Calculated properties

| Formula | Case | Method | Remark | (+1/0) charge transition level above the VBM of amorphous InGaZnO4 [eV] |
|---|---|---|---|---|
| defect complex of an oxygen vacancy and an added selenium atom near the a-SiO2/a-InGaZnO4 heterointerface (model 2) | 0.5 Å into the a-InGaZnO4 from interface 1 | HISS | one site in one model; a metastable level in HSE06; includes a wider rearrangement of the stack; the same calculation in HSE06 missed its lab check | 1.62 |